Task: estimate the r²SCAN+rVV10 result for MgSnS2 (P4/nmm) (at 2 GPa).
Answer: electron band mass 0.72 m_e

Q: What does GLLB-SC give for monoclinic O8 Si1 Sn3 (P2/m) (at a pressure of 20 GPa)?
A: The electron band mass is 0.33 m_e.

Q: What does PBE give for hexagonal Ga1 In1 O3 (P6$_{3}$/mmc)?
A: The electron band mass is 0.18 m_e.

Task: estimate the PBE result for BaSrTi2O6 (Fm-3m).
Answer: electron band mass 0.59 m_e